{"formula": "B replacing Si at a (111) twin boundary in NiSi (MnP-type)", "case": "solute coverage of 2.63 nm⁻²", "xc": "r2SCAN", "shortest B-Si distance [Å]": 2.02, "shortest B-Ni distance [Å]": 2.06, "Bader charge of the B solute [e]": -0.65, "expansion normal to the boundary, relative to the clean one [Å]": -0.19}